compound  space group  system  functional  remark  result
trigonal TlCdAsBr6  P312  (11-20)-oriented surface, thickness t = 13.9 Å  HISS+SOC  -  ionisation energy 7.62 eV
rhombohedral ordered Mg1.5Cd0.5Pt3Si  R3m  -  N12  doubtful: it includes the strain energy of another functional's geometry  heat of formation -0.73 eV per atom
rhombohedral CsAuF6  R-3m  (11-20)-oriented surface, thickness t = 16.1 Å  HSE12  doubtful: it includes the strain energy of another functional's geometry  surface formation energy 0.07 J/m2
ScHfIr2  -  film with its surfaces parallel to the (100) planes, around 9 Å thick, {110} surface in the parent cubic setting, substitutional Rh on the outermost Ir sites  HSE06  -  theoretical E_gap 0.00 eV
orthorhombic YAsO  Imm2  -  HSE06  -  theoretical E_gap 0.00 eV
rhombohedral Li7TaO6  R3  point defect Si_Li (site 3 of 3), 3.57% Si doping  DD-r2SCANH  doubtful  theoretical maximum gap around the Fermi energy 3.447 eV
CaSn2O3  Pnma  sheet, 2 layers  r2SCAN+D3(BJ)  -  cleavage energy E_cl 0.41 J/m2
In2Ga2AlAs5  I-4m2  (100) surface, 8.2 Å film  LDA  -  ionisation energy 5.11 eV
tetragonal ordered Cs0.5K0.5MgAs  P4mm  -  PBEsol  -  compression modulus 22 GPa
cubic TiRhCoZn  F-43m  neutral point defect Co_Zn, relative to the pure elements, supercell of 32 atoms  PET-OMat-S (machine-learned potential)  -  formation enthalpy 1.34 eV
orthorhombic MnAl6  -  point defect Li_Mn, 1 out of 4  optB88-vdW  -  near-Fermi-level density of states (DOS, window half-width ≈ 0.4 eV) 0.374 states/eV per atom
tetragonal ScGe2TaO8  I-4m2  point defect S_O (site 1 of 2), 1 out of 32  DD-PBE0  -  theoretical maximum gap around the Fermi energy 4.942 eV; theoretical E_LUMO − E_HOMO 4.942 eV
trigonal ordered PtS0.6SeTe0.4  P3m1  point defect Bi_Se (site 5 of 5), 20% Bi doping  HSE12s  -  near-Fermi-level density of states (DOS, window half-width ≈ 0.4 eV) 0.191 states/eV per atom
GaAl7As4Sb4  R3m  neutral Ga-on-Al antisite (site 6 of 7), 48-atom cell  M05-2X  -  theoretical maximum gap around the Fermi energy 3.197 eV; theoretical E_LUMO − E_HOMO 3.197 eV
orthorhombic TiMn2Ga3  Cmmm  (100)-oriented surface, thickness t = 7.6 Å  PBEsol  doubtful  near-Fermi-level density of states (DOS, window half-width ≈ 0.2 eV) 0.695 states/eV per atom; spin polarization around the Fermi energy -9.51 %; max. atomic spin moment m_s 3.005 Bohr magnetons
orthorhombic SrCaInN  Cmcm  (001)-oriented surface, thickness t = 9.9 Å  r2SCAN  -  average nearest-neighbour interatomic distance 2.573 Å; film thickness (nucleus to nucleus) 7.721 Å; smallest interatomic separation 2.376 Å